First-principles data

When Be2PI (space group R3m) is calculated with PET-MAD-S 1.6+D3(BJ) (machine-learned potential), the formation energy is -0.35 eV per atom.
We ran PBE on SnGeSi (space group C2/m, #12) and found that its formation energy is 0.09 eV per atom.
We ran PBEsol on GaAl5As2P4 (space group Pm, #6) (remark: doubtful: it includes the strain energy of another functional's geometry) and found that its formation energy is -0.50 eV per atom.
When HfZrTi2N4O2 (space group P1, #1) is calculated with SevenNet-l3i5 (machine-learned potential), the formation energy is -2.02 eV per atom.
When NaLi5CdBr8 (space group Immm, #71) is calculated with PBE+D3(BJ) (remark: doubtful: it includes the strain energy of another functional's geometry), the formation energy is -1.61 eV per atom.
When SnGeSi5C5 (space group Cm, #8) is calculated with LDA (remark: doubtful: it includes the strain energy of another functional's geometry), the formation energy is 0.63 eV per atom.
When SnGe3Te4 (space group R3m) is calculated with PET-OMAD-S (machine-learned potential), the formation energy is -0.13 eV per atom.
When MgSn2Ge3O6 (space group Pmm2, #25) is calculated with r2SCAN+rVV10, the formation energy is -1.43 eV per atom.